* gaseous [CrO2Cl2]2: PBE0-D3(BJ) R(Cr-O), central atom-ligand 1.537 Å, R(Cr-Cl), central atom-ligand 2.102 Å, intrinsic atomic orbital partial charge on the central chromium 1.30 e, atoms-in-molecules (AIM) charge of the central Cr atom 2.01 e, internuclear distance between the central atoms 4.203 Å
* gaseous SeCl(NMe2), name: chloro(dimethylamido)selenium: ωB97M-V//ωB97X-D3(BJ) Cl 3p character of the added electron's orbital in the dissociated anion 79 %, N 2p character of the added electron's orbital in the dissociated anion 9 %, Se 4p character of the added electron's orbital in the dissociated anion 5 %, ⟨r²⟩^(1/2) of the extra electron's orbital in the dissociated anion 2.2 Å
* gaseous MoCpMe2, name: (cyclopentadienyl)dimethylmolybdenum: PBE0-D3(BJ)//ωB97X-D3(BJ) (remark: a ground state's spin is unsure) ΔEel(quartet → doublet) 0.23 eV
* hexagonal PbPt: r2SCAN + SOC + Boltzmann transport (remark: the same calculation in r2SCAN missed its lab check) ρa(673 K), phonon-limited 36.8 uOhm cm, c-axis phonon-limited resistivity at 673 K 79.4 uOhm cm, ρph,avg at 673 K (average over directions) 44.8 uOhm cm